1. TiN on 2.2 nm HfO2 and 0.7 nm SiO2, cap plane with 1 Al and 2 Zr, oxygen plane with 3 vacant, contact plane with 4 vacant, second plane with 2 O: PBEsol rigid separation interface separation work (W$_{sep}$) 8.31 J m-2